Relaxed structures from a DFT study of an O vacancy near the interface of amorphous HfO2 on monolayer WSe2

They can include metastable forms and reference structures, such as a clean host or a free molecule. Learned potentials proposed many of the starting structures, and made any amorphous part.

A periodic cell (H16Hf100O207Se64W32), relaxed in HSE06+D3(BJ):
419
Lattice="13.1978 11.4296 0 -13.1978 11.4296 0 0 0 20.1295" pbc="T T T"
Se -4.54 6.412 1.545
Se -6.209 14.954 1.545
Se 6.987 14.955 1.545
Se -4.539 17.841 1.544
Se -2.864 3.523 1.557
Se 0.399 3.525 1.587
Se 3.665 3.503 1.611
Se -1.23 6.387 1.577
Se 2.031 6.399 1.605
Se 5.3 6.391 1.57
Se -9.539 9.288 1.619
Se -6.182 9.275 1.574
Se -2.874 9.261 1.578
Se 0.401 9.251 1.602
Se 3.658 9.29 1.62
Se 7.017 9.275 1.573
Se 10.324 9.26 1.575
Se -11.167 12.093 1.623
Se -7.871 12.125 1.611
Se -4.527 12.103 1.556
Se -1.232 12.106 1.596
Se 2.03 12.093 1.628
Se 5.326 12.125 1.613
Se 8.671 12.103 1.554
Se 11.966 12.105 1.592
Se 3.664 14.932 1.614
Se -2.863 14.951 1.559
Se 0.399 14.954 1.591
Se -1.228 17.815 1.577
Se 2.031 17.827 1.607
Se 5.299 17.82 1.572
Se 0.402 20.679 1.6
W -1.251 2.578 3.243
W -6.199 5.442 3.178
W -2.892 5.435 3.199
W 0.383 5.431 3.243
W 3.67 5.424 3.233
W -7.859 8.321 3.202
W -4.538 8.31 3.209
W -1.249 8.286 3.239
W 5.339 8.322 3.201
W 8.66 8.31 3.208
W -6.18 11.175 3.222
W -2.892 11.16 3.236
W 7.019 11.175 3.221
W 10.306 11.16 3.232
W -7.849 14.035 3.241
W -4.536 14.016 3.193
W -1.251 14.008 3.246
W 5.349 14.035 3.242
W 8.662 14.015 3.192
W -6.198 16.872 3.177
W -2.892 16.865 3.199
W 0.384 16.861 3.245
W 3.67 16.854 3.236
W -1.249 19.716 3.237
W 2.026 2.567 3.266
W 2.042 8.302 3.264
W -12.807 11.144 3.272
W 0.39 11.144 3.276
W -9.509 11.163 3.28
W 3.688 11.163 3.283
W 2.026 13.997 3.271
W 2.042 19.731 3.264
Se -4.553 6.387 4.831
Se 5.351 6.4 4.813
Se -6.161 14.989 4.838
Se 7.038 14.988 4.838
Se -4.553 17.817 4.83
Se 5.35 17.83 4.815
Se -2.914 3.546 4.867
Se 0.377 3.54 4.907
Se 3.678 3.531 4.894
Se -1.271 6.38 4.891
Se 2.024 6.381 4.886
Se -9.485 9.241 4.909
Se -2.902 9.248 4.886
Se 0.385 9.232 4.919
Se 3.714 9.24 4.91
Se 10.296 9.249 4.884
Se -6.196 9.256 4.858
Se 7.003 9.257 4.857
Se -11.163 12.1 4.934
Se -7.814 12.137 4.903
Se -4.54 12.131 4.875
Se -1.264 12.111 4.912
Se 2.035 12.099 4.938
Se 5.386 12.137 4.904
Se 8.661 12.13 4.873
Se 11.935 12.111 4.908
Se -2.915 14.977 4.868
Se 0.377 14.97 4.911
Se 3.679 14.961 4.897
Se -1.272 17.811 4.891
Se 2.025 17.812 4.889
Se 0.385 20.662 4.916
H 5.84 6.646 7.042
H 2.819 5.748 7.138
H -7.387 6.659 7.052
H 2.826 17.162 7.157
H -4.724 7.033 7.316
O -7.766 14.87 7.259
O 5.44 14.869 7.26
H -4.717 18.467 7.317
H 0.371 0.359 7.537
H 0.354 11.784 7.56
O 3.525 6.11 7.682
O 0.116 10.861 7.728
O 3.53 17.533 7.696
O 0.142 22.292 7.7
O 0.944 2.096 7.767
O -2.217 2.501 7.826
O 0.948 13.53 7.775
O -2.202 13.949 7.819
O -7.071 6.311 7.894
O 6.138 6.303 7.893
O -4.805 7.711 7.994
O 8.391 7.723 7.987
Hf -7.26 13.172 8.109
Hf 5.956 13.163 8.086
O -10.379 9.39 8.194
O 2.807 9.408 8.196
O -9.187 12.406 8.269
O 4.016 12.405 8.279
O 7.964 12.78 8.444
O -0.096 5.044 8.485
O -5.247 12.824 8.542
O -0.097 16.5 8.472
Hf -0.512 3.174 8.616
O 1.04 7.678 8.559
Hf -0.498 14.629 8.612
O 1.044 19.112 8.558
Hf 4.965 4.721 8.717
Hf 4.986 16.14 8.726
O -1.274 8.619 8.912
O -7.184 11.159 8.921
O 6.023 11.16 8.929
O -1.265 20.069 8.911
O -2.52 6.365 9.024
O -2.523 17.829 9.022
O 3.139 3.828 9.15
Hf 2.999 7.548 9.097
Hf 0.633 9.648 9.126
Hf -10.807 13.334 9.08
Hf 2.392 13.331 9.091
O 3.161 15.241 9.146
Hf 2.996 18.959 9.116
Hf 0.652 21.087 9.106
Hf -3.2 8.219 9.315
O -8.191 8.536 9.327
O 5.016 8.565 9.294
Hf -9.124 10.488 9.276
Hf 4.073 10.498 9.281
Hf 9.91 13.44 9.34
Hf -3.268 13.472 9.342
Hf -3.199 19.69 9.304
Hf -6.378 7.476 9.485
Hf 6.814 7.488 9.474
Hf -0.463 6.688 9.559
O -4.428 15.179 9.598
O 8.77 15.161 9.609
Hf -0.466 18.135 9.559
O 9.853 11.201 9.709
O -3.38 11.282 9.737
O 5.813 14.336 9.693
O -7.445 14.362 9.694
O 8.096 9.192 9.838
O -11.094 11.411 9.809
O 2.096 11.414 9.829
O -5.084 9.168 9.869
Hf -5.404 11.214 9.87
Hf 7.797 11.223 9.871
O 0.821 2.893 10.234
O 4.144 6.138 10.172
O 0.83 14.356 10.234
O -6.7 16.878 10.198
O 6.485 16.898 10.188
O 4.093 17.497 10.205
O -1.485 1.327 10.29
O -1.892 3.636 10.322
O -1.475 12.777 10.306
O -1.895 15.087 10.309
Hf -3.274 5.168 10.595
O 1.666 6.226 10.614
O 2.248 9.045 10.625
Hf -3.28 16.621 10.581
O 1.647 17.67 10.614
O 2.25 20.476 10.625
O -4.395 7.01 10.726
O -4.409 18.467 10.709
O -0.181 10.581 10.935
O -0.158 22.01 10.918
Hf 2.321 4.329 11.024
Hf 7.29 14.748 11.024
Hf -5.943 14.806 10.981
Hf 2.352 15.78 11.018
O 8.368 12.87 11.079
O -10.01 13.564 11.114
O 3.184 13.577 11.121
O -0.07 8.014 11.188
O -2.718 8.987 11.213
O -0.078 19.45 11.198
O -2.719 20.407 11.215
O -8.882 10.764 11.334
O 4.317 10.766 11.339
Hf 11.141 11.095 11.343
O -1.633 6.075 11.385
Hf -2.086 11.124 11.363
O -1.641 17.509 11.385
O -6.814 7.827 11.577
O 6.381 7.845 11.562
O -6.122 10.457 11.692
O 7.079 10.489 11.689
Hf -0.586 2.613 11.811
Hf -11.522 10.987 11.831
Hf 1.649 10.978 11.842
Hf -0.572 14.059 11.812
Hf 5.223 6.074 11.893
Hf 5.224 17.492 11.899
O -4.363 4.339 12.108
Hf 1.728 7.723 12.124
Hf -4.744 8.734 12.07
Hf 8.449 8.742 12.066
O -4.4 15.807 12.082
Hf 1.72 19.162 12.128
O -6.851 13.281 12.172
O 6.276 13.32 12.283
O 0.844 4.192 12.388
O 3.732 4.727 12.367
Hf -8.792 12.705 12.388
Hf 4.373 12.702 12.408
O 0.862 15.644 12.391
O 3.749 16.126 12.393
O 3.823 7.812 12.465
O 6.317 15.856 12.533
O 3.818 19.235 12.463
Hf -7.914 9.36 12.601
Hf 5.279 9.366 12.605
O -6.929 15.83 12.554
O 0.751 1.23 12.66
Hf -1.493 7.646 12.66
O 0.754 12.672 12.661
Hf -1.498 19.074 12.662
O -1.912 12.636 12.787
O 11.256 12.639 12.76
O -3.815 10.642 12.902
O 9.371 10.656 12.887
Hf -5.558 11.924 13.102
Hf 7.629 11.944 13.122
O 1.349 9.469 13.178
O 1.358 20.916 13.171
O -1.451 3.685 13.329
O -10.247 11.608 13.315
O 2.928 11.592 13.33
O -1.444 15.12 13.332
O -3.451 8.042 13.515
O -3.458 19.481 13.511
O 0.449 7.007 13.551
O -7.596 11.301 13.61
O 5.593 11.288 13.618
O 0.444 18.465 13.57
O -6.055 8.92 13.701
O 7.143 8.921 13.69
O -1.274 9.478 13.712
O -4.629 13.67 13.72
O -1.276 20.925 13.686
O 8.552 13.674 13.78
O -9.48 13.904 13.948
Hf -5.336 15.647 13.913
Hf 7.852 15.654 13.93
O 3.69 13.895 13.979
Hf -0.012 5.014 14.121
O -5.212 6.218 14.111
O -1.769 6.185 14.146
O 5.252 6.318 14.054
Hf 0.001 16.45 14.126
O -5.211 17.644 14.107
O -1.769 17.614 14.146
O 5.242 17.737 14.065
Hf -2.681 2.379 14.263
Hf -2.673 13.806 14.266
Hf 4.335 4.348 14.402
Hf -11.306 12.972 14.445
Hf 4.304 15.774 14.426
Hf 1.875 12.966 14.46
O 2.752 5.569 14.628
O -8.388 8.997 14.628
O 4.812 8.994 14.635
O 2.727 17.007 14.631
O 0.67 3.105 14.836
Hf -2.95 10.018 14.798
Hf 10.251 10.019 14.782
O 0.667 14.538 14.842
O -3.598 4.244 15.141
Hf -6.558 7.534 15.092
Hf 6.644 7.537 15.088
Hf 0.349 9.411 15.09
O -5.498 11.338 15.112
O 7.683 11.354 15.109
O -6.919 15.3 15.086
O 6.257 15.299 15.087
O -3.601 15.664 15.132
Hf 0.355 20.847 15.069
Hf -3.448 6.489 15.167
Hf -3.449 17.916 15.166
Hf 3.518 7.274 15.27
O -3 12.074 15.327
O 10.204 12.069 15.311
Hf 3.512 18.71 15.269
O -11.948 11.247 15.431
O 1.24 11.243 15.45
Hf -7.553 10.735 15.555
Hf 5.63 10.736 15.563
O 2.065 8.57 15.779
O 2.058 20.006 15.777
O -3.007 19.77 15.944
O -3.015 8.34 15.956
O -1.262 10.327 16.034
O -1.256 21.756 16.017
O -1.704 2.585 16.107
O -0.059 5.174 16.141
O -1.701 14.015 16.115
O -0.059 16.605 16.148
O -5.237 6.862 16.446
O -7.995 7.093 16.417
O 5.212 7.087 16.415
O -5.231 18.299 16.442
O 2.302 2.076 16.457
O 4.26 3.952 16.51
O 2.286 13.509 16.476
O 4.244 15.385 16.529
O -6.527 9.348 16.603
O 6.673 9.355 16.602
O -7.108 12.559 16.643
O 6.082 12.561 16.652
O -0.283 8.013 16.824
O -9.164 11.077 16.809
O 4.025 11.08 16.819
O -0.294 19.447 16.836
Hf 0.24 3.214 16.896
Hf -4.884 12.192 16.933
Hf 8.313 12.196 16.934
O -5.051 14.27 16.878
O 8.139 14.275 16.884
Hf 0.239 14.645 16.905
O -3.002 5.818 17.094
O 2.976 6.597 17.103
Hf 11.402 11.999 17.145
Hf -6.98 14.822 17.077
Hf 6.208 14.819 17.08
O -3.005 17.242 17.088
O 2.967 18.032 17.101
O -3.578 10.593 17.184
O 9.623 10.594 17.168
Hf -1.797 11.999 17.162
Hf -3.101 3.713 17.275
Hf -3.101 15.137 17.279
Hf -11.235 11.589 17.397
Hf 1.954 11.589 17.414
O 0.093 1.187 17.585
O 0.088 12.618 17.605
Hf 1.694 8.008 17.84
Hf -2.415 8.905 17.821
Hf 1.686 19.443 17.84
Hf -2.403 20.335 17.807
Hf -0.814 6.128 17.89
Hf -0.815 17.556 17.899
O -3.227 13.105 18.012
O 9.971 13.104 17.999
O -6.73 16.571 18.041
O 6.458 16.57 18.043
Hf 3.231 3.116 18.063
Hf 3.222 14.547 18.083
O -1.288 4.099 18.161
Hf 4.753 6.484 18.243
O -1.291 15.529 18.169
Hf 4.743 17.915 18.244
O 1.44 3.77 18.344
Hf -5.03 6.427 18.324
O 1.393 9.955 18.301
Hf -5.019 17.861 18.32
O 1.394 21.392 18.294
Hf -8.098 11.93 18.416
Hf 5.096 11.932 18.425
O 1.431 15.203 18.36
O -5.88 11.471 18.539
O 7.323 11.473 18.54
O -4.333 8.367 18.623
O 8.87 8.373 18.614
Hf -6.121 9.426 18.559
Hf 7.082 9.428 18.557
O -1.442 10.531 18.716
O 11.762 10.534 18.701
O -7.956 14.002 18.653
O 5.237 14.004 18.662
O -10.068 12.566 18.773
O 3.127 12.565 18.788
O -4.194 4.572 18.938
O 0.802 6.619 18.875
O -1.925 7.394 18.927
O -6.731 7.488 18.922
O 6.475 7.49 18.92
O 3.618 8.088 18.95
H -0.496 10.398 18.898
O -4.191 16.004 18.939
O 0.799 18.055 18.882
O -1.937 18.821 18.923
H -0.489 21.835 18.881
O 3.61 19.519 18.951
O 3.649 4.96 19.137
O 3.639 16.396 19.145
H 2.731 5.27 19.229
H -9.088 8.917 19.168
H 4.117 8.915 19.169
O -7.929 10.094 19.173
O 5.273 10.095 19.175
H 2.721 16.707 19.237
H -4.711 15.43 19.51
H 8.485 15.424 19.505
